DFT results

[r2SCAN+rVV10] C₉H₁₀EuNO₁₂ (#2): local magnetic moment on Eu = 5.98 μB
[r2SCAN meta-GGA] Ca₂O₁₆Zr₇ (#148): elastic shear modulus = 92.4 GPa, Young modulus = 237 GPa, lateral contraction ratio ν = 0.29, calculated density = 5.22 g cm⁻³, hydrostatic bulk modulus = 184 GPa, universal anisotropy factor AU = 0.22
[r2SCAN meta-GGA] BaIn₆Pt₄ (#187): unscreened Drude plasma energy = 4.78 eV, lowest bare plasma energy over all polarisations = 3.50 eV, lowest bulk plasmon energy = 11.97 eV, LSPR quality factor −ε′/ε″ (λ = 633 nm) = 0.65, absorptance averaged over the solar spectrum in the opaque limit = 33 %, daylight transmittance of a 10 nm film = 30 %
[r2SCAN meta-GGA] Ag₄AuZn₈ (#25): unscreened plasma frequency = 6.46 eV, vF,rms = 11.0 ×10⁵ m/s, λ × ρ0 = 13.6 ×10⁻¹⁶ Ω m², lowest plasma frequency ωp = 5.48 eV, ωp,max = 7.51 eV, electrical resistivity times electron mean free path (ρ·λ) for transport along the best axis = 10.8 ×10⁻¹⁶ Ω m²
[r2SCAN meta-GGA] La2MgZn3Al4 (P-4m2): ΔEf = -0.42 eV per atom
[r2SCAN meta-GGA] In₂Sn (#225): number of 5s electrons per indium atom in filled states = 1.4, barycentre of the filled part of the In 5s band referenced to the Fermi energy = -4.67 eV, number of 5p electrons per indium atom in filled states = 1.6, barycentre of the filled part of the In 5p band referenced to the Fermi energy = -3.71 eV, number of 5s electrons per tin atom in filled states = 1.4, barycentre of the filled part of the Sn 5s band referenced to the Fermi energy = -7.39 eV
[r2SCAN meta-GGA] FeCo7Rh2 (P-1): ΔEf = 0.00 eV per atom
[r2SCAN meta-GGA] orthorhombic CoMnSi (#62): unscreened Drude plasma energy = 3.06 eV, lowest bare plasma energy over all polarisations = 2.82 eV, lowest bulk plasmon energy = 20.87 eV, absorptance averaged over the solar spectrum in the opaque limit = 46 %, daylight transmittance of a 10 nm film = 19 %, width of the photon-energy range with hyperbolic dispersion = 0.00 eV
[r2SCAN meta-GGA] FeZn₁₃ (#12): local magnetic moment on Fe = 1.97 μB
[r2SCAN meta-GGA] neodymium oxytungstate (#15): number of 5d electrons per neodymium atom in filled states = 1.2, barycentre of the filled part of the Nd 5d band referenced to the valence band edge Ev = -2.80 eV, number of 5d electrons per tungsten atom in filled states = 3.1, barycentre of the filled part of the W 5d band referenced to the valence band edge Ev = -4.80 eV, number of 2p electrons per oxygen atom in filled states = 4.8, barycentre of the filled part of the O 2p band referenced to the valence band edge Ev = -2.58 eV
[r2SCAN+U+rVV10] potassium tetrachloroferrate(III) (#52): linear pressure coefficient of Eg = -69.7 meV/GPa, computed hydrostatic deformation potential of the gap (dE_g/dlnV) = 0.98 eV, computed dE_g^dir/d ln V = 0.95 eV, logarithmic derivative of the magnetic moment with respect to volume = 0.03, hydrostatic bulk modulus = 14.1 GPa
[HSE06 hybrid DFT] HfO₈P₂Rb₂ (#147): computed VBM–CBM gap = 6.56 eV
[HSE06 hybrid DFT] GeIn₂S₄ (#12): computed VBM–CBM gap = 1.15 eV
[r2SCAN meta-GGA] Ag₂GaSr (#194): volume per atom = 24.3 Å³ per atom
[r2SCAN+rVV10] AuCd₂GaTe₄ (#121): in-plane (ab) electron effective mass = 0.059 m₀, electron m* (∥ c) = 0.053 m₀
[r2SCAN+rVV10] AgBr₄CsK (#63): closest Ag–Br contact distance = 2.65 Å, closest K–Br contact distance = 3.42 Å, closest Cs–Br contact distance = 3.44 Å